Computed values

When PbLi4Sb2 (R-3m) is calculated with PBEsol, the compression modulus is 34 GPa.

When AgK2Rb2F5 (C2/m) is calculated with r²SCAN, the volume is 19.1 A^3/atom.

We ran DD-RSH-CAM on SnSiO4 (Pmn21) (on the lattice of SnGeO4) and found that its computed minimum direct energy gap is 4.525 eV.

We ran PBEsol on ordered HgS0.25Se0.5Te0.25 (P4/mmm) and found that its formation energy is -0.07 eV atom⁻¹.

We ran r²SCAN+SOC on Al4IrTi (Cmmm) and found that its density of electronic states g(E) within roughly 0.2 eV on either side of the Fermi level is 0.613 states/eV per atom.

We ran PBEsol on Tl2AgRbBrCl3 (Pm) and found that its m_e* is 0.37 m_0.

When Li3VTe4 (P-43m) is calculated with LMBJ, the hole effective mass (harmonic mean over directions) is 1.368 m_0.

We ran rev-vdW-DF2 on TiPtAl (P63/mmc) (+2.4% uniaxial strain along [11-20]) and found that its density of electronic states g(E) within roughly 0.2 eV on either side of the Fermi level is 0.694 states/eV per atom.

We ran PBEsol on GaSrPO (P3m1) and found that its softest optical mode frequency at q = 0 (negative if unstable) is 102.0 cm-1, its orientationally averaged electronic relative permittivity ε_r,∞ is 7.215, its average κ_L at 300 K is 8.940 W/(m K), its lattice thermal conductivity perpendicular to the c axis at 300 K is 9.899 W/(m K), its lattice thermal conductivity κ_L along c at 300 K is 7.021 W/(m K) and its orientation-averaged phonon thermal conductivity at 300 K for isotopically pure material is 9.037 W/(m K).

We ran rVV10 on ordered In1.5Al0.5S3 (Cm) and found that its volume is 23.3 A^3/atom.

When NbGe2 (I4/mmm) (on the lattice of VGe2) is calculated with HSE06, the density of electronic states g(E) within roughly 0.2 eV on either side of the Fermi level is 0.220 states/eV per atom and the mean Fermi velocity ⟨v_F⟩ is 9.048 10⁵ m/s.

We ran DD-r²SCANH on BaCa2Te3 (P-3m1) and found that its computed E_g is 2.55 eV.